Task: estimate the DFT-PBEsol result for Fe_Co (site 1 of 2) in tetragonal Ti-Ta-Co compound Ti3TaCo8 [P-4m2, tetragonal] (12.5% Fe doping).
Answer: lattice constant a 4.660 Å, lattice constant c 6.585 Å, mean distance from the doped site to its 6 nearest neighbours 2.315 Å and change in volume per atom 0.584 %

Q: What does DFT-r2SCAN give for orthorhombic ScGaAlN3 (scandium gallium aluminum nitride) [Cmc21, orthorhombic]?
A: The lattice constant a is 3.262 Å, the lattice constant b is 17.31 Å and the lattice constant c is 5.047 Å.